DFT results

Crystal & Space group & System & Method & Remark & Result \\
\hline
ordered Sn0.5Ge0.5Se2 & P2/m & free-standing 2D crystal, layer count 2 & PBE+D3(BJ) & doubtful & WF 5.7 eV \\
Ge3Si3N8 & Pm & - & DFT (LDA) & - & heat of formation -1.0 eV per atom \\
PbCaB4C4 & I422 & - & DFT-PBEsol & - & θ_D from elastic constants 575.8 K \\
Ti2P & P31m & antimony-for-phosphorus substitution (site 2 of 2), 1/9 substitution & DFT-PBEsol & - & lattice parameter along the a axis 6.641 angstrom; c 3.476 angstrom; average distance from the impurity site to the 9 nearest atoms 2.729 angstrom; change in cell volume per atom 2.971 % \\
NbLiS3 & R3c & - & DFT-PBEsol & - & electron effective mass m* 0.58 m_0 \\
Al5Ni2 & P6_3/mmc & cobalt-for-nickel substitution (9-fold site), 1/8 substitution & DFT-PBEsol & - & energy of substitution -0.1 eV \\
zinc-blende SiGe & F-43m & - & HSEsol & - & calculated E_g^dir 2.459 eV \\
HfZrS4 & - & sheet & BLYP & - & calculated electronic band gap 1.2 eV \\
ScGeSbTe4 & R3m & neutral scandium-on-antimony antisite defect, vs. pure elements, 28 atoms/cell & r2SCAN+rVV10 & - & defect formation enthalpy ΔH_f -3.2 eV \\
TiWC2 & R-3m & neutral titanium vacancy, supercell of 28 atoms & LAK & - & near-Fermi-level density of states (DOS, window half-width ≈ 0.4 eV) 0.264 states/eV per atom \\
SrBa2Si6 & P-3m1 & - & PET-OMat-S (machine-learned potential) & - & elastic stiffness coefficient c44 48.94 GPa; Hill-averaged Poisson ratio 0.221; longitudinal sound speed in the polycrystalline material 5.036 km s⁻¹; aggregate shear-wave velocity V_S 3.015 km s⁻¹; θ_D from elastic constants 339.6 K \\
orthorhombic NiGe (010) & - & film 5.2 angstroms in thickness & DFT-PBE & - & near-Fermi-level density of states (DOS, window half-width ≈ 0.4 eV) 0.576 states/eV per atom \\